DFT results

Compound; Space group; Method; Result
AlGaSr2; P2_1/m; r2SCAN; "elastic constant (C11) 45.0 GPa; elastic constant (C12) 17.3 GPa; elastic constant (C13) 20.2 GPa; elastic constant (C22) 83.1 GPa; elastic constant (C23) 13.6 GPa; elastic constant (C33) 53.4 GPa"
CaMgPt2Ga2; P-3m1; r2SCAN; "elastic constant (C11) 189 GPa; elastic constant (C12) 93.4 GPa; elastic constant (C13) 50.2 GPa; elastic constant (C33) 86.8 GPa; elastic constant (C44) 28.4 GPa; elastic constant (C14) 7.4 GPa"
MgTa2P6O21; P2_1/c; r2SCAN; "elastic constant (C44) 39.8 GPa; elastic constant (C55) 44.1 GPa; elastic constant (C66) 53.9 GPa; elastic constant (C15) 22.4 GPa; elastic constant (C25) 6.3 GPa; elastic constant (C35) 23.2 GPa"
Au5Ag4Pd; P4/mmm; r2SCAN; "elastic constant (C11) 161 GPa; elastic constant (C12) 110 GPa; elastic constant (C13) 128 GPa; elastic constant (C33) 155 GPa; elastic constant (C44) 46.1 GPa; elastic constant (C66) 22.3 GPa"
Nb3Mo4; R-3; r2SCAN; elastic constant (C15) -27.2 GPa
Ga2ZnCa2; C2/m; r2SCAN; "elastic constant (C44) 38.5 GPa; elastic constant (C55) 28.5 GPa; elastic constant (C66) 32.3 GPa; elastic constant (C15) -2.6 GPa; elastic constant (C25) 4.3 GPa; elastic constant (C35) 3.1 GPa"
RuYAsO; P4/nmm; r2SCAN; "elastic constant (C11) 215 GPa; elastic constant (C12) 105 GPa; elastic constant (C13) 77.9 GPa; elastic constant (C33) 127 GPa; elastic constant (C44) 37.7 GPa; elastic constant (C66) 104 GPa"
Al(OH)3; P212121; r2SCAN; "elastic constant (C11) 200 GPa; elastic constant (C12) 51.2 GPa; elastic constant (C13) 23.1 GPa; elastic constant (C22) 234 GPa; elastic constant (C23) 24.6 GPa; elastic constant (C33) 269 GPa"